When Al5 Ga1 In1 P7 [R3m, #160] (ε_biax = +2% in the (0001) plane, all other strains zero) is calculated with r2SCAN, the orientationally averaged effective hole mass (harmonic average) is 0.407 m_e, the total energy per atom referenced to zero strain is 10.82 meV per atom and the mean biaxial stress (tension positive) is 3.916 GPa.
When Pb2I3Br [P-3m1] (on the lattice of Ba2I3Br) is calculated with optB88-vdW (remark: doubtful), the orientationally averaged effective hole mass (harmonic average) is 1.169 m_e.